monoclinic Pt2AuAl4 in C2/m was studied in DFT (r2SCAN), where its N(EF) equals 0.30 per eV per atom.
Within DFT (r2SCAN), monoclinic Eu2MgVO6 in C2/m is found to have a N(EF) of 0.94 per eV per atom.